Simulation summary

- NiAs-type IrSn [P63/mmc]: r2SCAN meta-GGA formation energy -0.3 eV per atom
- K$_2$NaOF [P4/nmm, no. 129]: r2SCAN meta-GGA formation energy -1.9 eV per atom
- LiTi$_2$Cl$_6$ [R3, no. 146]: r²SCAN+U+rVV10 formation energy -1.9 eV per atom
- MgBe$_{13}$ [Fm-3c, no. 226]: r²SCAN+rVV10 formation energy 0.0 eV per atom
- stannite CuZn2GaSe4 [I-42m]: r²SCAN+rVV10 formation energy -0.7 eV per atom
- CeRu₄B₄ [P4₂/nmc, No. 137]: r2SCAN meta-GGA formation energy -0.5 eV per atom
- Ca$_2$CoO$_4$ [Cmce, no. 64]: r²SCAN+U formation energy -2.3 eV per atom
- Li2MgGeS4 [Pmn21]: DFT (PBE) formation energy -1.1 eV per atom
- Fe$_3$Mo$_5$N$_8$ [R3m, no. 160]: r2SCAN meta-GGA formation energy -0.4 eV per atom
- SrCrSi2O6 [P-1]: r²SCAN+rVV10 formation energy -3.0 eV per atom
- NaGdPd$_2$F$_8$ [I422, no. 97]: r2SCAN meta-GGA formation energy -2.7 eV per atom
- AgCuO$_2$ [P2$_1$/c, no. 14]: r2SCAN meta-GGA formation energy -0.5 eV per atom
- Li$_3$RhO$_3$ [P1, no. 1]: r2SCAN meta-GGA formation energy -1.6 eV per atom
- La$_7$Pt$_9$Bi$_2$ [Cmmm, no. 65]: DFT (PBE) formation energy -1.1 eV per atom
- KBaAu$_3$Sb$_2$ [R-3m, no. 166]: r²SCAN+rVV10 formation energy -0.6 eV per atom
- barium metatantalate [P-31m, no. 162]: DFT (PBE) formation energy -3.0 eV per atom
- CaVSi$_2$O$_6$ [C2/c, no. 15]: r2SCAN meta-GGA formation energy -3.0 eV per atom
- K$_2$FeSiO$_4$ [I-4, no. 82]: r²SCAN+U formation energy -2.3 eV per atom
- sodium tetrafluoroferrate [I4$_1$md, no. 109]: r²SCAN+U formation energy -2.8 eV per atom
- Pt$_{12}$Si$_5$ [I4/m, no. 87]: r2SCAN meta-GGA formation energy -0.6 eV per atom
- ordered Rb$_{0.5}$K$_{0.5}$SnI$_3$ [R3, no. 146]: r²SCAN+rVV10 formation energy -1.0 eV per atom
- YCo$_4$B$_4$ [P4$_2$/nmc, no. 137], no spin: r2SCAN meta-GGA formation energy -0.4 eV per atom
- LiVO$_2$ [P6$_3$mc, no. 186]: r²SCAN+U formation energy -2.4 eV per atom
- La$_4$O$_4$Se$_3$ [C2/m, no. 12]: r²SCAN+D4 formation energy -3.2 eV per atom